## CaMgAgGa in F-43m, #216, (110) surface plane, 12.2 Å film
r²SCAN results
near-Fermi-level density of states (DOS, window half-width ≈ 0.2 eV): 0.459 states/eV per atom

## MgZr2As2 in P4/mbm, #127
SG4 results
near-Fermi-level density of states (DOS, window half-width ≈ 0.2 eV): 0.529 states/eV per atom

## Tl2CrFI3 in Immm
HSE06 results
remark: doubtful
calculated bandgap: 1.32 eV

## AgBrCl in Cm, sheet, 4 layers
HISS results
near-Fermi-level density of states (DOS, window half-width ≈ 0.2 eV): 0.596 states/eV per atom